Computed values

At the rev-vdW-DF2 level, HCOOH* → CHOH* + O* on Cp-precovered Mo(110) (2.3 Cp/nm²) (1.75 nm² cell) (remark: this method missed its lab check on clean surfaces' barriers; the barrier may be too high, as the path starts above the reactants' lowest state) shows a forward barrier E_a,fwd, referenced to the adsorbed reactant of 0.43 eV and a reverse E_a relative to isolated adsorbed products of 1.72 eV. According to optB88-vdW//rev-vdW-DF2, CFCCHC(CF2)O* → CF2CCHCCF* + O* on the Al-terminated θ-CuAl2(001) surface (remark: the same calculation in rev-vdW-DF2 missed its lab check) has a forward barrier E_a,fwd, referenced to the adsorbed reactant of 1.09 eV. At the optB88-vdW//rev-vdW-DF2 level, BO(ad) → B(ad) + O(ad) on PtSi(011) (Si termination, b < a < c) (remark: the same calculation in rev-vdW-DF2 missed its lab check) shows a forward barrier E_a,fwd, referenced to the adsorbed reactant of 2.48 eV. According to r²SCAN+rVV10//rev-vdW-DF2, the reaction ring-C6* → chain-C6* on Ru/Si-terminated CsCl-type RuSi(110) (chain-C6: a chain of bare carbon atoms, ring-C6: a ring of bare carbon atoms) (remark: the same calculation in rev-vdW-DF2 missed its lab check; the surface itself rearranges) has a forward barrier E_a,fwd, referenced to the adsorbed reactant of 1.51 eV. According to r²SCAN+rVV10//rev-vdW-DF2, SiHOH* → OH* + SiH* on Si-terminated tetragonal MoSi2(112) (remark: the same calculation in rev-vdW-DF2 missed its lab check) has a forward barrier E_a,fwd, referenced to the adsorbed reactant of 0.47 eV. At the r²SCAN+rVV10//rev-vdW-DF2 level, CHCHCHC(a) → CCHCHC(a) + H(a) on the Ir(111) facet (remark: the same calculation in rev-vdW-DF2 missed its lab check) shows a forward barrier E_a,fwd, referenced to the adsorbed reactant of 0.27 eV. At the RPBE//rev-vdW-DF2 level, the reaction Ta((CH3)3CN)(NH3)* → Ta((CH3)3CN)* + NH3* on N-terminated ε-TaN(10-11) (remark: the barrier may be too low, as DFT didn't follow the whole path) shows a forward barrier E_a,fwd, referenced to the adsorbed reactant of 0.45 eV. At the optB88-vdW//rev-vdW-DF2 level, the reaction H2* → 2 H* on Al/Sc-terminated Al3Sc(111) precovered with 13.8 N per nm² (1.16 nm² cell) (remark: the same calculation in rev-vdW-DF2 missed its lab check on clean surfaces' barriers; the surface itself rearranges; the layer rearranges into a lower form than its reference; counts from the reactant's rearranged layer; the layer is metastable) shows a forward barrier E_a,fwd, referenced to the adsorbed reactant of 0.81 eV and a reverse E_a relative to isolated adsorbed products of 2.32 eV. According to optB88-vdW//rev-vdW-DF2, CH2NH* → CH2* + NH* on Si-terminated tetragonal WSi2(112) (remark: the same calculation in rev-vdW-DF2 missed its lab check) has a forward barrier E_a,fwd, referenced to the adsorbed reactant of 1.31 eV and a transition-state energy referenced to the vapour-phase reactant of -0.52 eV. According to optB88-vdW//rev-vdW-DF2, SiHN(CH3)2_ads → SiN(CH3)2_ads + H_ads on silicon-terminated Mo5Si3(110) (remark: the same calculation in rev-vdW-DF2 missed its lab check) has a forward barrier E_a,fwd, referenced to the adsorbed reactant of 0.47 eV. At the rev-vdW-DF2 level, the reaction Ru(CH2CHCHCH2)(PhEt)* → Ru(CH2CHCHCH2)* + PhEt* on Ru(0001) (PhEt: ethylbenzene) (remark: this method missed its lab check) shows a forward barrier E_a,fwd, referenced to the adsorbed reactant of 0.12 eV and a transition-state energy referenced to the vapour-phase reactant of -3.27 eV. At the RPBE//rev-vdW-DF2 level, the surface reaction BBB_ads → B2_ads + B_ads on IrAl(110), Al/Ir termination shows a forward barrier E_a,fwd, referenced to the adsorbed reactant of 1.11 eV. At the r²SCAN+rVV10//rev-vdW-DF2 level, the elementary step Ni(cyclo[CCHCHCHCH])(NO)(ads) → Ni(NO)(ads) + cyclo[CCHCHCHCH](ads) on the Ni(111) surface (remark: the same calculation in rev-vdW-DF2 missed its lab check; a ligand is bound by another atom than usual; close to its periodic image, so may depend on the cell's size) shows a forward barrier E_a,fwd, referenced to the adsorbed reactant of 1.16 eV. At the RPBE//rev-vdW-DF2 level, SiFN(CH3)2_ads → SiN(CH3)2_ads + F_ads on silicon-terminated CoSi2(111) shows a forward barrier E_a,fwd, referenced to the adsorbed reactant of 0.61 eV. At the RPBE//rev-vdW-DF2 level, HCHO* → HCO* + H* on the Mo/N-terminated β-Mo2N(001) surface shows a forward barrier E_a,fwd, referenced to the adsorbed reactant of 0.41 eV and a transition-state energy referenced to the vapour-phase reactant of -0.95 eV. According to rev-vdW-DF2, the reaction RhCp(CO)2* → RhCp(CO)* + CO* on Si-terminated MnP-type RhSi(011) (axes b < a < c) (remark: this method missed its lab check; the barrier may be too low, as DFT didn't follow the whole path) has a forward barrier E_a,fwd, referenced to the adsorbed reactant of 0.45 eV and a transition-state energy referenced to the vapour-phase reactant of -1.52 eV. At the r²SCAN+rVV10//rev-vdW-DF2 level, the reaction Al(CH3CH(CH2)CH3)(CH2CHCH2)* → Al(CH2CHCH2)* + CH3CH(CH2)CH3* on Al/Co-terminated CoAl(110) (remark: the same calculation in rev-vdW-DF2 missed its lab check; the slab's lower magnetic state isn't used) shows a forward barrier E_a,fwd, referenced to the adsorbed reactant of 1.00 eV. According to r²SCAN+rVV10//rev-vdW-DF2, SiI2CH2CHCH2* dissociation to CH2CHCH2* + SiI2* on NiSi2(111)-Si (remark: the same calculation in rev-vdW-DF2 missed its lab check; a reactant or product has no intact minimum; further bonds break past the saddle) has a forward barrier E_a,fwd, referenced to the adsorbed reactant of 1.20 eV. According to optB88-vdW//rev-vdW-DF2, the reaction AlH(CH3)I* → AlHI* + CH3* on Al-terminated Al3Ta(110) (remark: the same calculation in rev-vdW-DF2 missed its lab check; the saddle has no imaginary mode on a rigid slab) has a forward barrier E_a,fwd, referenced to the adsorbed reactant of 0.88 eV and a transition-state energy referenced to the vapour-phase reactant of -1.21 eV. At the optB88-vdW//rev-vdW-DF2 level, SiFN(CH3)2* dissociation to N(CH3)2* + SiF* on TaSi2(10-12)-Si (remark: the same calculation in rev-vdW-DF2 missed its lab check) shows a forward barrier E_a,fwd, referenced to the adsorbed reactant of 0.37 eV. According to rev-vdW-DF2, the H-loss step CH3CH* → CH3C* + H* on the ScSi(010) slab (Sc/Si-terminated, bulk cell edges c < a < b) (remark: this method missed its lab check) has a forward barrier E_a,fwd, referenced to the adsorbed reactant of 0.82 eV. According to rev-vdW-DF2, the decomposition of the SiCl adsorbate to Cl and Si adatoms on cobalt (0001) (remark: this method missed its lab check) has a forward barrier E_a,fwd, referenced to the adsorbed reactant of 0.47 eV. At the RPBE//rev-vdW-DF2 level, N(CH3)2_ads → CH3NCH2_ads + H_ads on silicon-terminated Mo3Si(110) shows a forward barrier E_a,fwd, referenced to the adsorbed reactant of 1.06 eV. At the rev-vdW-DF2 level, SiCl3(a) → SiCl2(a) + Cl(a) on the W(110) facet (remark: this method missed its lab check) shows a forward barrier E_a,fwd, referenced to the adsorbed reactant of 0.07 eV. At the RPBE//rev-vdW-DF2 level, the reaction TiBr4* → TiBr3* + Br* on Si-terminated C49-TiSi2(021) (axes a < c < b) (remark: DFT didn't follow the whole path; the reactant is unbound in this method, so this means little) shows a forward barrier E_a,fwd, referenced to the adsorbed reactant of 0.31 eV. At the RPBE//rev-vdW-DF2 level, CH2CHCHC_ads → CHCHCHC_ads + H_ads on silicon-terminated NbSi2(10-12) shows a forward barrier E_a,fwd, referenced to the adsorbed reactant of 0.76 eV. According to optB88-vdW//rev-vdW-DF2, the reaction cyclo[CH2CH2CH2CHCHCH]* → chd* + H* on Al-terminated γ-TiAl(110) (chd: 1,3-cyclohexadiene) (remark: the same calculation in rev-vdW-DF2 missed its lab check) has a forward barrier E_a,fwd, referenced to the adsorbed reactant of 1.09 eV. At the RPBE//rev-vdW-DF2 level, the reaction CH2NC(CH3)NCH2* → CH2NC(CH3)NCH* + H* on Ni-terminated δ-Ni2Si(100) (axes b < a < c) shows a forward barrier E_a,fwd, referenced to the adsorbed reactant of 0.99 eV. At the r²SCAN+rVV10//rev-vdW-DF2 level, CHCHCHCHCHCHCHCH(a) → CHCHCHCHCHCHCCH(a) + H(a) on the Cu(111) facet (remark: the same calculation in rev-vdW-DF2 missed its lab check) shows a forward barrier E_a,fwd, referenced to the adsorbed reactant of 1.55 eV. According to rev-vdW-DF2, the reaction TiCpCl* → TiCl* + (Cp)* on Al-terminated Al3Ti(110) (remark: this method missed its lab check; only an estimate, as no saddle converged) has a forward barrier E_a,fwd, referenced to the adsorbed reactant of 1.62 eV. According to r²SCAN+rVV10//rev-vdW-DF2, the surface reaction cyclo[C(CH)CCHCHCH](a) → CHCCHCHCHC(a) on the Pt(111) facet (remark: the same calculation in rev-vdW-DF2 missed its lab check) has a forward barrier E_a,fwd, referenced to the adsorbed reactant of 1.03 eV. According to r²SCAN+rVV10//rev-vdW-DF2, the reaction cyclo[CCCH2CH2CHCHCH2CH]* → cyclo[CCCH2CH2CCHCH2CH]* + H* on Rh(211) (remark: the same calculation in rev-vdW-DF2 missed its lab check; the slab's lower magnetic state isn't used) has a forward barrier E_a,fwd, referenced to the adsorbed reactant of 0.78 eV.